Calculated properties

SiCl2SiCl3–Cl bond-breaking step Si2Cl6* → SiCl2SiCl3* + Cl* on Si-terminated Mo3Si(110) with 3.0 PF3 nm⁻² preadsorbed, 1.35 nm² cell | RPBE//rev-vdW-DF2 (remark: the layer rearranges into a higher form than its reference, and a lower one may exist; the reactant is unbound in this method, so this means little) | activation energy (E_a) relative to the adsorbed reactant state 1.72 eV
the reaction Al(CH3)3I* → Al(CH3)3* + I* on Al/Cu-terminated θ-CuAl2(101) | r²SCAN+rVV10//rev-vdW-DF2 (remark: the same calculation in rev-vdW-DF2 missed its lab check; only an estimate, as no saddle converged) | activation energy (E_a) relative to the adsorbed reactant state 0.11 eV
elementary step AlH(CH3)2* → Al(CH3)2* + H* on the Al/Cu-terminated η2-CuAl(001) surface, with cell axes ordered b < c < a | rev-vdW-DF2 (remark: this method missed its lab check) | activation energy (E_a) relative to the adsorbed reactant state 0.68 eV | transition-state energy relative to the gas-phase reactant -1.08 eV
the reaction Mo((CH3)3CN)(N(CH3)2)2* → Mo((CH3)3CN)(N(CH3)2)* + N(CH3)2* on Mo/N-terminated β-Mo2N(001) | optB88-vdW//rev-vdW-DF2 (remark: the same calculation in rev-vdW-DF2 missed its lab check; the program warned about an electronic state; only an estimate, as no saddle converged) | activation energy (E_a) relative to the adsorbed reactant state 0.45 eV
CH3OH(ads) → CH2OH(ads) + H(ads) on Ru(0001) at an O precoverage of 5.9 nm⁻², 1.02 nm² cell | RPBE//rev-vdW-DF2 (remark: the barrier may be too high, as the path starts above the reactants' lowest state) | activation energy (E_a) relative to the adsorbed reactant state 1.22 eV | E_a of the reverse step, with the products adsorbed apart as the reference 0.50 eV | E_TS(covered) − E_TS(clean), both relative to the gas phase 0.15 eV
reaction Rh(CO)* → Rh* + CO* on Si-terminated MnP-type RhSi(011) (axes b < a < c) precovered with 2.5 Cl per nm², 1.58 nm² cell | r²SCAN+rVV10//rev-vdW-DF2 (remark: the same calculation in rev-vdW-DF2 missed its lab check on clean surfaces' barriers) | activation energy (E_a) relative to the adsorbed reactant state 1.55 eV | E_a of the reverse step, with the products adsorbed apart as the reference 0.72 eV | E_TS(covered) − E_TS(clean), both relative to the gas phase 0.14 eV
reaction TiCpCl3* → TiCpCl2* + Cl* on Si-terminated C54-TiSi2(111) precovered with 17.6 Ti per nm², 1.36 nm² cell | RPBE//rev-vdW-DF2 (remark: the program warned about an electronic state; an adsorbed state may be short-lived; it may split as it lands) | activation energy (E_a) relative to the adsorbed reactant state 0.21 eV
Co(CO)3(NO)* dissociation to Co(CO)3* and NO* on Al–Co-terminated CoAl(110) with an adlayer of 14.3 Al atoms nm⁻², 0.91 nm² cell | RPBE//rev-vdW-DF2 (remark: the surface itself rearranges; the layer rearranges into a lower form than its reference; an adsorbed state may be short-lived; only an estimate, as no saddle converged) | activation energy (E_a) relative to the adsorbed reactant state 0.43 eV
WO(C2H4)Cl3(a) → WOCl3(a) + C2H4(a) on the tungsten (110) surface | r²SCAN+rVV10//rev-vdW-DF2 (remark: the same calculation in rev-vdW-DF2 missed its lab check; only an estimate, as no saddle converged) | activation energy (E_a) relative to the adsorbed reactant state 0.92 eV
CCHCO(a) → CHC(a) + CO(a) on the platinum (111) surface | r²SCAN+rVV10//rev-vdW-DF2 (remark: the same calculation in rev-vdW-DF2 missed its lab check) | activation energy (E_a) relative to the adsorbed reactant state 0.86 eV
reaction Ir(hfac)(CO)2* → Ir(CF3C(O)CC(CF3)O)(CO)2* + H* on Ir(111) precovered with 1.2 hfac per nm², 1.61 nm² cell, hfac: hexafluoroacetylacetonate | rev-vdW-DF2 (remark: this method missed its lab check on clean surfaces' barriers) | activation energy (E_a) relative to the adsorbed reactant state 0.84 eV | transition-state energy relative to the gas-phase reactant -2.01 eV | E_TS(covered) − E_TS(clean), both relative to the gas phase -0.22 eV
reaction AlCpCl2* → AlCpCl* + Cl* on Al-terminated D023-ZrAl3(110) | r²SCAN+rVV10//rev-vdW-DF2 (remark: the same calculation in rev-vdW-DF2 missed its lab check) | activation energy (E_a) relative to the adsorbed reactant state 0.10 eV | transition-state energy relative to the gas-phase reactant -2.22 eV
Al(CH2CHCH2)I2_ads → Al(CH2CHCH2)I_ads + I_ads on aluminum-terminated Ni2Al3(10-11) | RPBE//rev-vdW-DF2 | activation energy (E_a) relative to the adsorbed reactant state 0.32 eV | transition-state energy relative to the gas-phase reactant -1.66 eV
H2O* → OH* + H* on Si/Ti-terminated Ti5Si3(0001) | RPBE//rev-vdW-DF2 (remark: the program warned about an electronic state) | activation energy (E_a) relative to the adsorbed reactant state 0.44 eV | transition-state energy relative to the gas-phase reactant -0.08 eV
RuO(OH)* → RuO2* + H* on Al/Ru-terminated RuAl(110) | r²SCAN+rVV10//rev-vdW-DF2 (remark: the same calculation in rev-vdW-DF2 missed its lab check; the slab's lower magnetic state isn't used) | activation energy (E_a) relative to the adsorbed reactant state 0.98 eV
reaction ScCp2Cl* → Sc(cyclo[CCHCHCHCH])CpCl* + H* on Al/Sc-terminated Al3Sc(111) precovered with 10.3 H per nm², 2.03 nm² cell | rev-vdW-DF2 (remark: this method missed its lab check on clean surfaces' barriers) | activation energy (E_a) relative to the adsorbed reactant state 1.22 eV | E_TS(covered) − E_TS(clean), both relative to the gas phase 0.88 eV